Formula  Space group  Functional  Remark  Energy per atom referenced to the P-6 atomic arrangement [meV atom⁻¹]
Y₃IrCuNiAl₃  P-62m  MS-B86bl  doubtful: it includes the strain energy of another functional's geometry  0.998
Zr₃IrCoNiAl₃  P-62c  LDA  doubtful: it includes the strain energy of another functional's geometry  5.342
Zr₃PtNiAgAl₃  P-62c  HSE06  doubtful: it includes the strain energy of another functional's geometry  8.168